Calculated properties

When Ru(i) diffusion in hexagonal vanadium aluminium carbide (V2AlC) [P6_3/mmc] is calculated with r2SCAN, the magnetic moment of Ru at the transition state is 0.0 μ_B, the saddle-point relaxation volume is 17.9 Å3, the d_min(Ru-Al) at the TS is 2.18 Å and the d_min(Ru-V) at the TS is 2.55 Å.
When Ru_Pt at the (111) intrinsic stacking fault in cubic platinum (Pt) [Fm-3m] is calculated with r2SCAN, the magnetic moment of the ruthenium atom on the lattice site closest to the fault is 1.75 μ_B and the m_Ru away from the fault (bulk-like site) is 1.58 μ_B.